First-principles data

With PET-OMAD-S (machine-learned potential), we obtain for Ga6Al2P5Sb3 (R3m) (-1.6% biaxial strain in the (11-20) plane) an energy relative to the unstrained cell of 4.823 meV/atom and a mean in-plane stress, positive in tension of -2.080 GPa. Calculations on W$_{3}$Ti$_{2}$Si$_{2}$C$_{7}$ (R3m) (under uniaxial strain of +1% in the [0001] direction) with PET-OMat-S (machine-learned potential) yield an energy relative to the unstrained cell of 0.906 meV/atom and a uniaxial stress, positive in tension of 2.521 GPa. Calculations on orthorhombic HgO (under uniaxial strain of -2.4% in the [010] direction) with MACE-MPA-0+D3(BJ) (machine-learned potential) yield an energy relative to the unstrained cell of 1.704 meV/atom and a uniaxial stress, positive in tension of -1.373 GPa. With CHGNet 0.3.0 (machine-learned potential), we obtain for NbNi$_{2}$ (P6$_{3}$/mmc) (-3% equibiaxial strain in (0001), other strain components zero) an energy relative to the unstrained cell of 28.35 meV/atom and a mean in-plane stress, positive in tension of -12.39 GPa. Calculations on gamma-Ti3O5 (C2/c) (+3% shear strain between [010] and [100]) with GFN1-xTB (tight binding) yield an energy relative to the unstrained cell of 1.587 meV/atom and a shear stress of 1.826 GPa. With SCAN+rVV10, we obtain for HfSiO4 (F-43m) (-1.2% uniaxial strain along [110]) an energy relative to the unstrained cell of 0.846 meV/atom and a uniaxial stress, positive in tension of -0.810 GPa. Calculations on hexagonal ZrRuP (+1% equibiaxial strain in (11$\bar{2}$0), other strain components zero) with r2SCAN yield an energy relative to the unstrained cell of 4.544 meV/atom and a mean in-plane stress, positive in tension of 4.808 GPa. Calculations on Rh$_{3}$Ni$_{7}$ (C2/m) (+2% equibiaxial strain in (100), other strain components zero) with MACE-MPA-0 (machine-learned potential) yield an energy relative to the unstrained cell of 13.86 meV/atom and a mean in-plane stress, positive in tension of 8.696 GPa. With PBEsol, we obtain for Ba$_{2}$LaTaO$_{6}$ (R$\bar{3}$) (under uniaxial strain of +1.5% in the [1$\bar{1}$00] direction) an energy relative to the unstrained cell of -0.114 meV/atom and a uniaxial stress, positive in tension of 1.567 GPa. With r2SCAN, we obtain for V$_{3}$NbAl$_{2}$N$_{2}$ (P3m1) (+3% equibiaxial strain in (11$\bar{2}$0), other strain components zero) (remark: doubtful) an energy relative to the unstrained cell of 29.93 meV/atom. With GFN1-xTB (tight binding), we obtain for In$_{3}$Ga$_{4}$P$_{6}$As (R3m) (+3% isotropic strain within the (0001) plane) an energy relative to the unstrained cell of 16.87 meV/atom and a mean in-plane stress, positive in tension of 3.627 GPa. With PET-OMAD-S (machine-learned potential), we obtain for HfWMn4 (F-43m) (+3% uniaxial strain along [111]) an energy relative to the unstrained cell of 5.572 meV/atom and a uniaxial stress, positive in tension of 4.657 GPa. With MACE-MPA-0 (machine-learned potential), we obtain for V$_{2}$Cr$_{2}$C$_{3}$ (C2/m) (+1.5% equibiaxial strain in (001), other strain components zero) an energy relative to the unstrained cell of 8.395 meV/atom and a mean in-plane stress, positive in tension of 9.055 GPa. Calculations on Ga$_{2}$InPAs$_{2}$ (P3m1) (-1.5% isotropic strain within the (0001) plane) with PBEsol yield an energy relative to the unstrained cell of 5.173 meV/atom and a mean in-plane stress, positive in tension of -2.320 GPa. Calculations on Sn$_{3}$O$_{4}$ (P2$_{1}$/c) (+3% equibiaxial strain in (100), other strain components zero) with r2SCAN+rVV10 yield an energy relative to the unstrained cell of 14.06 meV/atom and a mean in-plane stress, positive in tension of 4.719 GPa. Calculations on TiAu$_{6}$Sn (C2/m) (+1.5% isotropic strain within the (001) plane) with MACE-MPA-0 (machine-learned potential) (remark: doubtful: it relaxed to a cell whose proportions differ from the given one's by over 8%) yield an energy relative to the unstrained cell of 1.229 meV/atom and a mean in-plane stress, positive in tension of 0.679 GPa.